Simulation summary

ZrMoAl6 (space group P4/mmm) | HSE06 | density of states within about 0.2 eV of the Fermi energy 0.170 states/eV per atom
TaLu3N4 (space group Cmmm, no. 65) | optB88-vdW | E_f -1.85 eV atom⁻¹
Hf3Si2 (space group P4/mbm, no. 127) | WC | density of states within about 0.2 eV of the Fermi energy 0.719 states/eV per atom
BiSrS2Cl (space group C2/m, no. 12) | r2SCAN | cell volume per atom 29.4 Å^3/atom
BeSiBiSb (space group Cc) | PET-OMAD-S (machine-learned potential) | G_VRH 30.71 GPa | polycrystalline Young's modulus (Hill) 77.32 GPa | max. Γ phonon freq. (computed cell) 495.4 1/cm | alloy formation enthalpy from the I-42d parent compounds BeSiSb2 and BeSiBi2 2.517 meV per atom | Poisson's ratio νH in the Hill approximation 0.259 | polycrystalline longitudinal sound velocity 3.959 km s⁻¹
Li3Cr2MoO6 (space group C2/m) | r2SCAN (remark: doubtful: the cell and its end members may not have kept one structure) | alloy formation enthalpy from the R-3m parent compounds LiMoO2 and LiCrO2 20.81 meV per atom
rock-salt ZnO (space group Fm-3m, no. 225) | PBEsol+D4 | static k value 25.0 [observed: ZnO (P63mc): static permittivity 8.84 (compressional-mode transducer orientation)]
Rh2IrV (space group P4/mmm, no. 123) | RPA@r²SCAN | alloy formation enthalpy from the Pm-3m parent compounds VIr3 and VRh3 5.159 meV per atom
SnInBaH (space group P3m1, no. 156) | SCAN | cell volume per atom 26.6 Å^3/atom
wurtzite CdSe (space group P63mc), +2% biaxial strain in the (10-10) plane | PBEsol | E(ε) − E(0) 4.659 meV per atom | mean biaxial stress (tension positive) 1.390 GPa
ScSbO4 (space group I41/a, no. 88) | HISS (remark: doubtful: the cell is unstable against strain in DFT) | elastic stiffness coefficient c11 348.4 GPa | elastic stiffness coefficient c12 167.0 GPa | elastic stiffness coefficient c13 81.71 GPa | elastic stiffness coefficient c33 257.9 GPa | elastic stiffness coefficient c44 16.67 GPa
ordered Ge0.5Si0.5O2 (space group Cmmm, no. 65) | PBEsol | G_VRH 167.0 GPa | polycrystalline Young's modulus (Hill) 413.4 GPa | Poisson's ratio νH in the Hill approximation 0.238 | polycrystalline longitudinal sound velocity 9.580 km s⁻¹ | aggregate shear-wave velocity VS 5.621 km s⁻¹
Ti2ZrTaN4 (space group Pmm2, no. 25) | LDA (remark: doubtful: it includes the strain energy of another functional's geometry) | E_f -1.92 eV atom⁻¹
ordered Sn0.5Ge0.25Si0.25 (space group C2, no. 5), uniaxial strain ε = +1.2% along [100] | r2SCAN | a 8.692 Å | unit-cell edge length b 8.588 Å | c lattice constant 7.341 Å | ρ 5.041 g cm⁻³ | ⟨dNN⟩ 2.512 Å | shortest Si–X distance (X in the first shell) 2.384 Å
Sn6SiGe5 (space group Cm, no. 8) | MACE-MPA-0 (machine-learned potential) | incompressibility 47 GPa
HfAg3F7 (space group Cm, no. 8) | r2SCAN | cell volume per atom 14.4 Å^3/atom
AgCu2AsTe4 (space group I-42m) | rev-vdW-DF2 | density of states within about 0.2 eV of the Fermi energy 0.431 states/eV per atom
ZnSiO3 (space group Pm-3m, no. 221) | RPA@r²SCAN | E_f -2.01 eV atom⁻¹ [observed: ZnSiO3 (phase not stated): formation enthalpy -1260 kJ/mol, or -2.612 eV/atom (298 K)]
YLa2Mg (space group P4mm, no. 99) | LDA | E_f -0.03 eV atom⁻¹
GaMn2Si (space group P4/mmm, no. 123) | r2SCAN | net spin moment 1.23 μB per atom
Mg4Pt3AuGa2 (space group C2) | PET-OMat-S (machine-learned potential) | aggregate shear-wave velocity VS 1.853 km s⁻¹ | Debye temperature ΘD from the average sound velocity 235.5 K
MnTe (space group Cmc21, no. 36), biaxial ε∥ = -1.2%, (100) plane | PBEsol+DMFT | largest lasting magnetic moment of any d shell in the paramagnetic regime 4.748 μB | maximum instantaneous local moment of a d shell 4.774 μB
MnP-type PtGe (space group Pnma), -1.5% biaxial strain in the (100) plane | r2SCAN | d_max from Ge to its first coordination shell 2.681 Å | out-of-plane strain normal to (100) 1.734 %
ordered AuTe0.5S1.5 (space group Cc, no. 9) | mBEEF (remark: doubtful) | orientationally averaged effective hole mass (harmonic average) 0.814 m₀